We ran r2SCAN on CaFe2B6 in Immm, no. 71 and found that its N_3d(E_F) of Ca in states/(eV·Ca atom) is 0.10, its N_3d(E_F) of Fe in states/(eV·Fe atom) is 0.43 and its N_2p(E_F) of B in states/(eV·B atom) is 0.088. When Ca2Ir3Sn5 in Cmc21, no. 36 is calculated with r2SCAN, the N_3d(E_F) of Ca in states/(eV·Ca atom) is 0.37, the N_5d(E_F) of Ir in states/(eV·Ir atom) is 0.54, the N_5s(E_F) of Sn in states/(eV·Sn atom) is 0.066 and the N_5p(E_F) of Sn in states/(eV·Sn atom) is 0.41. We ran r2SCAN on Pd4Pt2Bi in C2/m and found that its N_4d(E_F) of Pd in states/(eV·Pd atom) is 0.64, its N_5d(E_F) of Pt in states/(eV·Pt atom) is 1.30, its N_6s(E_F) of Bi in states/(eV·Bi atom) is 0.14 and its N_6p(E_F) of Bi in states/(eV·Bi atom) is 0.44. When Ag6PtF12 in R-3 is calculated with r2SCAN, the N_4d(E_F) of Ag in states/(eV·Ag atom) is 0.82, the N_5d(E_F) of Pt in states/(eV·Pt atom) is 0.11 and the N_2p(E_F) of F in states/(eV·F atom) is 0.17. We ran r2SCAN on Fe6GaAl5 in Cmmm, no. 65 and found that its N_3d(E_F) of Fe in states/(eV·Fe atom) is 0.32, its N_4s(E_F) of Ga in states/(eV·Ga atom) is 0.006, its N_4p(E_F) of Ga in states/(eV·Ga atom) is 0.089 and its N_3p(E_F) of Al in states/(eV·Al atom) is 0.073. When TcO2F in Imma, no. 74 is calculated with r2SCAN, the N_4d(E_F) of Tc in states/(eV·Tc atom) is 1.11, the N_2p(E_F) of O in states/(eV·O atom) is 0.27 and the N_2p(E_F) of F in states/(eV·F atom) is 0.069. When Mg5Ir3 in Cmmm, no. 65 is calculated with r2SCAN, the N_5d(E_F) of Ir in states/(eV·Ir atom) is 0.27. When Mg3NiGa3Ge2 in P-62m, no. 189 is calculated with r2SCAN, the N_3d(E_F) of Ni in states/(eV·Ni atom) is 0.081, the N_4s(E_F) of Ga in states/(eV·Ga atom) is 0.028, the N_4p(E_F) of Ga in states/(eV·Ga atom) is 0.14, the N_4s(E_F) of Ge in states/(eV·Ge atom) is 0.008 and the N_4p(E_F) of Ge in states/(eV·Ge atom) is 0.33.